DFT results

BaTiGe3O9 (P-6c2), (10-12) surface
functional: r²SCAN
surface energy γ: 1.09 J/m^2

chalcopyrite CGSe, (101) surface
functional: r²SCAN
surface energy γ: 0.47 J/m^2

cubic Zn4B6O13 (I-43m), (110) surface
functional: r²SCAN
surface energy γ: 1.28 J/m^2

monoclinic Cu2CdGeSeS3 (Cm)
functional: r²SCAN
ε∞ (r2SCAN): 8.87

orthorhombic DyMnSi (Pnma)
functional: r²SCAN
remark: 4f moments left out
total magnetic moment per atom: 0.00 μB/atom

trigonal molybdenum hemicarbide (P-31m), dilute Ag solute
functional: r²SCAN
Mo-site substitutional solution enthalpy of Ag: 2.49 eV
E_sol(Ag_Mo) at the solubility limit: 2.49 eV
ΔV per Ag-for-Mo substitution: 3.0 Å^3

triclinic Cu33Ag7 (P1)
functional: r²SCAN
G-modulus: 39 GPa
Young's modulus E: 108 GPa

monoclinic Ag40TiSi7O32 (Cm)
functional: r2SCANh
computed band gap with SOC: 1.56 eV
calculated density: 7.41 g/cm³
energy above the lowest-energy combination of other phases: 8 meV per atom

trigonal Ga4Al2O9 (P-3c1), carriers: holes
functional: HSE06 with spin-orbit coupling where it matters, at 300 K
hole density-of-states effective mass (HSE06): 6.58 mₑ

orthorhombic YSn2 (Cmcm), (111) surface
functional: r²SCAN
surface energy γ: 0.83 J/m^2

orthorhombic europium (Cmme)
functional: r2SCAN+rVV10
calculated density: 6.05 g/cm³
atomization energy per atom: 2.40 eV per atom
DOS at EF: 0.641 per eV per atom
experimental value: Eu (bcc, Im-3m): cohesive energy 1.86 eV per atom; Eu (cubic, Im-3m): density 5.24 g/cm³

Mg3ZnS4 (P-43m), neutral S vacancy, S-rich
functional: r²SCAN
ΔEf: 4.52 eV